Calculated properties

| formula | space group | case | theory | remark | result | expt. |
|---|---|---|---|---|---|---|
| orthorhombic WMo | Cmmm | - | PBEsol | - | N(E) within ~0.2 eV of EF 0.545 states/eV per atom | - |
| rhombohedral Ga2SeS | R3m | two-dimensional crystal, thickness of 2 layers | HSE06@PBE | - | calculated band-gap energy 2.45 eV | - |
| trigonal Ga3SbAs2 | P3m1 | - | PET-OMat-S+D3(BJ) (machine-learned potential) | - | heat of formation -0.19 eV per atom | - |
| tetragonal Zr3GeO8 | I-42m | neutral Zr vacancy (4-fold site), supercell size: 24 atoms, reference: pure elements | AM05 | doubtful: it includes the strain energy of another functional's geometry | ΔEf 16.71 eV | - |
| PdNiAgIn2 | P3m1 | (11-20) surface, 8.7 Å film | PW91 | - | calculated band-gap energy 0.00 eV | - |
| monoclinic Na2HPO4 | P21 | N substitutional on O (site 4 of 4), site fraction 1/16 | r2SCAN | - | cell spin magnetic moment 1 μ_B | - |
| CdHgS2 | Pmn21 | (100) surface, 12.7 Å film | PBE | - | γ_surf 0.23 J m⁻² | - |
| BiScInSbTe6 | - | sheet | PET-MAD-S 1.6 (machine-learned potential) | - | heat of formation -0.55 eV per atom | - |
| hexagonal Hf3AsPS3 | P-6 | - | optB88-vdW | - | N(E) within ~0.4 eV of EF 0.188 states/eV per atom | - |
| rhombohedral ScGa2AlO6 | R3 | - | PBE | - | ρ 5.003 g/cm^3; mean NN distance 1.943 Å; unit-cell parameter a 5.069 Å; unit-cell edge length c 13.75 Å; average nearest-neighbor distance around Sc (CN = 6) 2.121 Å; average nearest-neighbor distance around Ga (CN = 6) 2.046 Å | - |
| Pt4InSb | C2/m | (010) surface, 5.9 Å film | PBEsol | - | work function 4.87 eV | - |
| GeCSi6 | Cm | (010) surface, 7.3 Å film | PBEsol | - | work function 4.91 eV | - |
| tetragonal SnPbS2(110) surface | P4/mmm | 8.8 Å thick layer | LAK | - | electron affinity (EA) 3.20 eV | - |
| Mo2S3Se | C2/m | sheet, 1 layer | PBE+D3(BJ) | doubtful | valence band maximum below the vacuum level 5.92 eV | - |
| rhombohedral MnNiTi2O6 | R3 | - | HSEsol | doubtful | calculated width of the largest electronic gap close to EF 2.527 eV | - |
| Hf3TiC2N2 | P4mm | - | PET-OMAD-S (machine-learned potential) | - | C44 135.8 GPa | - |
| ScGaZnO4 | R3m | - | MACE-MPA-0 (machine-learned potential) | - | heat of formation -2.47 eV per atom | - |
| monoclinic ZrTiO4(100) surface | C2/m | 10.4 Å thick layer | PBE | - | mean NN distance 1.945 Å; separation of the film's two opposite outermost atomic planes 8.719 Å; minimum interatomic distance 1.803 Å | - |
| rhombohedral Mg4Al3In | R-3m | - | PET-MAD-S 1.6 (machine-learned potential) | - | G_VRH 27.87 GPa; Young's modulus E in the Hill approximation 70.82 GPa; C11 81.61 GPa; C12 33.20 GPa; C13 33.21 GPa; C33 103.4 GPa | - |
| tetragonal SrCaPb2Ti4O12 | I4/mmm | - | rVV10 | doubtful | hole conductivity effective mass (directional harmonic mean) 1.465 m0 | - |
| α-ThSi2-type LaSi2 | I41/amd | neutral Si interstitial, 30-atom cell, La-rich | r2SCAN | - | ΔEf 4.28 eV | - |
| orthorhombic NiGe | Pnma | (010) surface, 7.0 Å film | revPBE | - | N(E) within ~0.4 eV of EF 0.549 states/eV per atom | - |
| CdHgSSe | R3m | neutral Hg-on-Cd antisite, 28-atom cell | RPBE | - | calculated HOMO-LUMO gap 0.000 eV | - |
| tetragonal RuSn2 | I4/mcm | As substitutional on Sn, doped with 25% arsenic | PBE | - | N(E) within ~0.4 eV of EF 0.532 states/eV per atom | - |
| tetragonal AgO4I | I-42m | Se substitutional on I, site fraction 1/4 | r2SCAN+D3(BJ) | doubtful | calculated width of the largest electronic gap close to EF 1.425 eV | undoped AgO4I (I41/a): band gap 1.69 eV (direct) |
| tetragonal MnCoFeNi5 | P4/mmm | - | r2SCAN | - | net spin moment 1.50 Bohr magnetons per atom | - |
| 4H-Ag | - | - | revPBE | - | N(E) within ~0.2 eV of EF 0.269 states/eV per atom; mean Fermi velocity ⟨vF⟩ 13.72 10⁵ m/s | - |
| CoCu | P-6m2 | (11-20) surface, 3.7 Å film | optB86b-vdW | - | N(E) within ~0.2 eV of EF 1.159 states/eV per atom; spin polarization near EF -65.38 %; highest spin magnetic moment among all atomic sites 1.883 μ_B | - |
| orthorhombic SrCuO2 | - | - | LDA | - | N(E) within ~0.2 eV of EF 0.165 states/eV per atom | - |
| tetragonal Ba2SrPbHf4O12 | I4/mmm | - | r2SCAN | - | excess enthalpy over a mechanical mixture of P4/mmm BaSrHf2O6 and P4/mmm BaPbHf2O6 -0.228 meV atom⁻¹ | - |
| trigonal AuNiPdSn | P3m1 | - | PBEsol | - | average volume per atom 17.8 Å³ per atom | - |
| C16 Al2Cu(100) surface | - | 12.0 Å thick layer | PBEsol | doubtful | N(E) within ~0.2 eV of EF 0.374 states/eV per atom | - |